Calculations on AlInCu2S2Se2 (P1) with HISS yield a transverse speed of sound in a polycrystal of 2.530 km/s and an elastic Debye temperature of 303.5 K.
Calculations on AlCuPtAg (Pmmm) with HSE06 yield a transverse speed of sound in a polycrystal of 1.932 km/s and an elastic Debye temperature of 265.6 K.
With PET-OMAD-S (machine-learned potential), we obtain for Ag2PtPd5 (P2/m) a transverse speed of sound in a polycrystal of 1.954 km/s and an elastic Debye temperature of 265.8 K.
Calculations on CaSr3SiGeO8 (C2) with PBEsol yield a transverse speed of sound in a polycrystal of 2.743 km/s and an elastic Debye temperature of 372.8 K.
With HSE06, we obtain for ZnIrLaCa (Amm2) a transverse speed of sound in a polycrystal of 1.851 km/s and an elastic Debye temperature of 211.0 K.
With PBEsol, we obtain for AlCuRuPt (P4_2/mmc) a transverse speed of sound in a polycrystal of 2.684 km/s and an elastic Debye temperature of 379.5 K.
Calculations on La6Cu2SiGeSe14 (P3) with PET-MAD-S 1.6 (machine-learned potential) yield a transverse speed of sound in a polycrystal of 2.060 km/s and an elastic Debye temperature of 231.7 K.
Calculations on GaZnCo6Si4 (P6/mmm) with PBEsol yield a transverse speed of sound in a polycrystal of 3.999 km/s and an elastic Debye temperature of 569.3 K.
Calculations on CaKI2Br (P1) with PET-OMat-S (machine-learned potential) yield a transverse speed of sound in a polycrystal of 1.144 km/s and an elastic Debye temperature of 108.6 K.
Calculations on Mg2SiGeO6 (C2/m) with revPBE0 yield a transverse speed of sound in a polycrystal of 4.417 km/s and an elastic Debye temperature of 714.0 K.
Calculations on PdCuSr2Ba2O4Se2 (I-4m2) with HSE06 yield a transverse speed of sound in a polycrystal of 2.465 km/s and an elastic Debye temperature of 304.0 K.
Calculations on Sn2ZnMgSe3Te (Cm) with r2SCAN yield a transverse speed of sound in a polycrystal of 1.685 km/s and an elastic Debye temperature of 184.0 K.
With LDA, we obtain for AlGa2P2As (I-4m2) a transverse speed of sound in a polycrystal of 3.451 km/s and an elastic Debye temperature of 415.5 K.
Calculations on ZnHgCdMg2S5 (Cm) with HSE06 yield a transverse speed of sound in a polycrystal of 2.275 km/s and an elastic Debye temperature of 266.7 K.
Calculations on Na3KRb2Cs2S4 (Fmm2) with MACE-MPA-0+D3(BJ) (machine-learned potential) yield a transverse speed of sound in a polycrystal of 1.281 km/s and an elastic Debye temperature of 139.1 K.
With PET-OMAD-S (machine-learned potential), we obtain for Mo4As7P (P3m1) a transverse speed of sound in a polycrystal of 2.257 km/s and an elastic Debye temperature of 287.1 K.
With PBEsol, we obtain for Cd2Mg2Se3S (P1) a transverse speed of sound in a polycrystal of 1.446 km/s and an elastic Debye temperature of 165.8 K.
With HSE06, we obtain for Zr2TeS (Pmc21) a transverse speed of sound in a polycrystal of 2.820 km/s and an elastic Debye temperature of 332.1 K.
Calculations on Zn2Hg2SSeTe2 (Fmm2) with PET-OMAD-S (machine-learned potential) yield a transverse speed of sound in a polycrystal of 1.568 km/s and an elastic Debye temperature of 174.4 K.
Calculations on NaLi3H4 (Pm-3m) with PET-OMAD-S (machine-learned potential) yield a transverse speed of sound in a polycrystal of 4.665 km/s and an elastic Debye temperature of 724.8 K.
With PET-OMAD-S (machine-learned potential), we obtain for CdIn2SiAs2P2 (Fmm2) a transverse speed of sound in a polycrystal of 2.487 km/s and an elastic Debye temperature of 284.8 K.
With optPBE-vdW, we obtain for In2Na2SeTe3 (C2) a transverse speed of sound in a polycrystal of 1.187 km/s and an elastic Debye temperature of 119.3 K.
With PBEsol, we obtain for AgAlGeSeS3 (P1) a transverse speed of sound in a polycrystal of 2.267 km/s and an elastic Debye temperature of 267.8 K.
With PET-OMat-S (machine-learned potential), we obtain for Tb2MnCo3Si4 (C222) a transverse speed of sound in a polycrystal of 3.354 km/s and an elastic Debye temperature of 450.4 K.
Calculations on Cd3ZnSeTe3 (Pmm2) with PBEsol yield a transverse speed of sound in a polycrystal of 1.662 km/s and an elastic Debye temperature of 177.0 K.
Calculations on CaBaSeS (P1) with SevenNet-l3i5 (machine-learned potential) yield a transverse speed of sound in a polycrystal of 2.344 km/s and an elastic Debye temperature of 250.5 K.
With r2SCAN, we obtain for InAlSb2 (Pmm2) a transverse speed of sound in a polycrystal of 2.337 km/s and an elastic Debye temperature of 243.3 K.
With PBEsol, we obtain for Sr4O2IBr3 (Cm) a transverse speed of sound in a polycrystal of 1.496 km/s and an elastic Debye temperature of 166.0 K.
Calculations on ordered AlAs0.25Sb0.75 (P3m1) with LDA yield a transverse speed of sound in a polycrystal of 2.792 km/s and an elastic Debye temperature of 308.8 K.
Calculations on AlSc2N3 (Pmmn) with r2SCAN yield a transverse speed of sound in a polycrystal of 6.172 km/s and an elastic Debye temperature of 929.8 K.
Calculations on Au5Mo (Cmmm) with PBEsol (remark: not the ground state) yield a transverse speed of sound in a polycrystal of 1.397 km/s and an elastic Debye temperature of 183.8 K.
With PBEsol, we obtain for TaTiSi2 (P2/m) a transverse speed of sound in a polycrystal of 2.293 km/s and an elastic Debye temperature of 312.3 K.